orthorhombic GdLiSiSe₄ (#62) | r2SCAN meta-GGA | V/N: 25.9 Å^3/atom
orthorhombic Mn₂YLaO₆ (#26) | r2SCAN+U | V/N: 11.9 Å^3/atom
CsPd3PbS2 (R-3m) | r2SCAN meta-GGA | V/N: 28.1 Å^3/atom
tetragonal PbPt₈Re (#83) | DFT (PBE) | V/N: 16.3 Å^3/atom
orthorhombic CrMnI₄ (#18) | r2SCAN+U+rVV10 | V/N: 33.7 Å^3/atom
monoclinic Hg₄AgO₄F (#15) | r2SCAN meta-GGA | V/N: 16.3 Å^3/atom
tetragonal TiLaAsH (#129) | r2SCAN meta-GGA | V/N: 18.1 Å^3/atom
tetragonal BeRh₂ (#139) | r2SCAN meta-GGA | V/N: 11.6 Å^3/atom